Simulation summary

tetragonal Co₃B (I-42m) / MACE-MPA-0 (machine-learned potential) / formation energy: -0.16 eV/atom
TaRu2Co (Pmm2) / r2SCAN meta-GGA / formation energy: -0.15 eV/atom
BaCo3Ni2 (P6/mmm) / r2SCAN meta-GGA / formation energy: 0.30 eV/atom
cubic NbCoPtAl (F-43m) / r2SCAN meta-GGA / formation energy: -0.56 eV/atom
hexagonal Hf₃Zr₃FeBi₂ (P-62m) / SevenNet-l3i5 (machine-learned potential) / formation energy: -0.32 eV/atom
hexagonal U₂Zr (P6/mmm) / optB88-vdW (remark: doubtful: it includes the strain energy of another functional's geometry) / formation energy: 0.09 eV/atom
monoclinic Ti₅Se₃S (Cm) / SCAN (remark: doubtful: it includes the strain energy of another functional's geometry) / formation energy: -1.22 eV/atom
cubic VAl₄ (Im-3m) / mBEEF / formation energy: 0.10 eV/atom
orthorhombic AgAlS₂ (Ama2) / MS-PBEl / formation energy: -0.64 eV/atom
cubic ordered Mg₀.₂₅Zn₀.₇₅Po (P-43m) / PET-MAD-S 1.6+D3(BJ) (machine-learned potential) / formation energy: -0.39 eV/atom
rhombohedral MgBe₂Zn₂S₅ (R3m) / SevenNet-l3i5 (machine-learned potential) / formation energy: -0.97 eV/atom
tetragonal CaCo₂As₂ (I4/mmm) / r2SCAN meta-GGA / formation energy: -0.62 eV/atom
tetragonal ordered NiIr₂Ga₀.₅Al₀.₅ (P4/mmm) / HSE06 hybrid DFT (remark: doubtful) / formation energy: -0.51 eV/atom
tetragonal Cu₃BS₄ (I-42m) / r2SCAN+D3(BJ) / formation energy: -0.46 eV/atom
tetragonal CoPt₅ (P4/mmm) / BEEF-vdW (remark: doubtful) / formation energy: -0.04 eV/atom
cubic CrFe₂Al (F-43m) / SCAN / formation energy: -0.06 eV/atom
B1 InN / RPA@r2SCAN / formation energy: 0.11 eV/atom; vs experiment: InN (P63mc): formation enthalpy -4.2 kcal/mol (298 K)
trigonal Ru₂Si₃ (P-3m1) / PET-OMAD-S (machine-learned potential) / formation energy: -0.50 eV/atom
Sn3SeS3Te2 (P3m1) / DFT-LDA (remark: doubtful: it includes the strain energy of another functional's geometry) / formation energy: -0.28 eV/atom
triclinic C₃H₅NO₂ (P-1) / HSE06+D3(BJ) (remark: doubtful: it includes the strain energy of another functional's geometry) / formation energy: -0.51 eV/atom
tetragonal TaPd (P4/mmm) / HSE06 hybrid DFT / formation energy: -0.35 eV/atom
HfCuF6 (R-3) / DFT (PBEsol) / formation energy: -2.85 eV/atom
rhombohedral Sn₂Cd₃Te₅ (R-3m) / PET-OMat-S (machine-learned potential) / formation energy: -0.29 eV/atom
orthorhombic Lu₄CO₃ (Cmmm) / DFT (PBEsol) / formation energy: -2.42 eV/atom
Nd6Ni2In (Immm) / DFT (PBE) / formation energy: -0.27 eV/atom
trigonal Ru₂Ga₂Ge (P-3m1) / DFT (PBEsol) / formation energy: -0.23 eV/atom
orthorhombic ordered BaMgSi₀.₅Ge₀.₅ (Pmc2₁) / r2SCAN+D3(BJ) / formation energy: -0.51 eV/atom
WC (P4/nmm) / MACE-MPA-0 (machine-learned potential) / formation energy: 0.24 eV/atom; vs experiment: WC (P-6m2): formation enthalpy -38 kJ/mol (298 K)
tetragonal KCaTi₂O₆ (P4/mmm) / r2SCAN meta-GGA / formation energy: -2.97 eV/atom
trigonal Ti₆Sc₂N (P-3m1) / DFT (PBEsol) / formation energy: -0.41 eV/atom
orthorhombic Ag₂HgGeO₄ (Ama2) / MACE-MPA-0 (machine-learned potential) / formation energy: -0.81 eV/atom
Fe7Si2O12 (C2/c) / DFT (PBEsol) / formation energy: -1.53 eV/atom